| Crystal | Space group | Functional | Result |
|---|---|---|---|
| monoclinic Ca2InVO6 | P2_1/c | DFT-r2SCAN | stiffness matrix element C11 263 GPa; stiffness matrix element C12 130 GPa; stiffness matrix element C13 105 GPa; stiffness matrix element C22 287 GPa; stiffness matrix element C23 107 GPa; stiffness matrix element C33 290 GPa |
| MgInBr3 | Pnma | r²SCAN+rVV10 | stiffness matrix element C44 12.1 GPa; stiffness matrix element C55 12.3 GPa; stiffness matrix element C66 18.3 GPa |